Computed values

| formula | symmetry | system | functional | remark | surface energy [J/m²] |
|---|---|---|---|---|---|
| Sn2CoFe(010) | P2/m | - | PBEsol | - | 1.2 |
| Ti4ZnBi2 | I4/mcm | (110) surface | r2SCAN | - | 0.8 |
| Ti2Bi5O12(10-1) | C2/m | - | r2SCAN | - | 0.3 |
| rhombohedral Bi2Se3(0001) | - | - | r²SCAN+D4 | - | 0.1 |
| Nb3Fe20B6 | Fm-3m | (110) surface | r2SCAN | - | 2.7 |
| TaGe(221) | P213 | - | r2SCAN | - | 2.1 |
| Y2Ni3Ir | R-3m | (20-25) surface, no spin | PBEsol | - | 1.9 |
| AsSe2(11-2) | C2 | - | r2SCAN | may be polar | 0.3 |
| AlNi2Ho2(001) | Immm | no spin | r2SCAN | - | 1.3 |
| β-GaLiO2(100) | - | - | r²SCAN+rVV10 | - | 1.6 |
| ScBiO4(100) | P2/c | - | r2SCAN | - | 1.1 |
| HfAg3NaTe4(311) | P-43m | - | r2SCAN | perhaps lowered by a distortion | 0.4 |
| GaCo4Mn3(100) | I4/mmm | - | r2SCAN | - | 2.2 |
| Ba5TlI4(321) | I4/m | - | r2SCAN | - | 0.3 |
| Ta2Ti3C4(201) | C2/m | - | r2SCAN | - | 2.7 |
| Bi2Pt2Cs(001) | I4/mmm | - | r²SCAN+rVV10 | perhaps lowered by a distortion | 0.4 |
| La3ZnCrS7 | P63 | (0001) surface | r2SCAN | - | 0.7 |
| Pd3LaS4(110) | Pm-3n | - | r2SCAN | - | 0.9 |
| CoTaB2(410) | Pnma | no spin | r2SCAN | - | 3.3 |
| InSb2Te | P4/mmm | (001) surface | r²SCAN+rVV10 | - | 0.5 |
| Ta3AlC2 | P63/mmc | (10-11) surface | r²SCAN+rVV10 | - | 2.9 |
| Zn2SeS | R3m | (11-20) surface | r2SCAN | - | 0.5 |
| BeAl2O4 | Pnma | (100) surface | r2SCAN | - | 2.2 |
| Ti5C4O(0001) | R-3m | - | r2SCAN | - | 1.4 |
| Mo2VTi2(0001) | R-3m | - | r2SCAN | - | 2.4 |
| Al2Co3Si(110) | P4/mmm | - | r2SCAN | - | 2.1 |
| Li2S2(112) | P42/mnm | - | r2SCAN | - | 0.4 |
| Zn5Te4Se(010) | Imm2 | - | r²SCAN+rVV10 | - | 0.4 |
| CuAsTe(011) | Pnma | - | r²SCAN+rVV10 | - | 0.5 |
| Ru4Ti3Si(01-15) | R-3m | - | r2SCAN | - | 3.0 |
| Tl4Pt2Er5(100) | Pbam | - | r2SCAN | - | 1.1 |
| spinel Sc2ZnS4(100) | - | - | r²SCAN+rVV10 | - | 0.8 |